{"compound": "orthorhombic SiF2", "space_group": "Cmcm", "method": "HSE06", "magnetic moment per atom [μB per atom]": 0.0}
{"compound": "trigonal Be10O7N2", "space_group": "P3m1", "method": "r2SCAN", "magnetic moment per atom [μB per atom]": 0.0}
{"compound": "orthorhombic Pb2ZnO3 (lead zinc oxide)", "space_group": "Cmc2_1", "method": "HSE06", "magnetic moment per atom [μB per atom]": 0.0}
{"compound": "LiY2MgSn2Bi2", "space_group": "P-4m2", "method": "r²SCAN+rVV10", "magnetic moment per atom [μB per atom]": 0.0}
{"compound": "trigonal Ga9ON7", "space_group": "P3m1", "method": "r2SCAN", "magnetic moment per atom [μB per atom]": 0.0}
{"compound": "rhombohedral Ba2Ta8Nb7O32 (barium tantalum niobium oxide)", "space_group": "R3", "method": "r2SCAN", "magnetic moment per atom [μB per atom]": 0.0}
{"compound": "orthorhombic intermetallic TbReCo", "space_group": "Cmcm", "method": "r2SCAN", "remark": "4f moments left out", "magnetic moment per atom [μB per atom]": 0.0}
{"compound": "orthorhombic Mg2SbN3", "space_group": "Imm2", "method": "r2SCAN", "magnetic moment per atom [μB per atom]": 0.0}